DFT results

* underdense amorphous InGaZnO₄ of density 5.24 g/cm³, In atom (bonded to 6 O; 2.78 Å from the defect) at interstitial H (charge +1; as a hydroxyl; nearest metals Zn at 2.5 Å, Zn at 2.5 Å, In at 2.8 Å, In at 2.8 Å and Ga at 2.9 Å): DFT (r2SCAN) (remark: such values missed their lab check, which had only other elements; a learned potential made the glass; includes a lasting rearrangement of the glass) quadrupole coupling constant C_Q of ¹¹⁵In -304 MHz, η_Q 0.53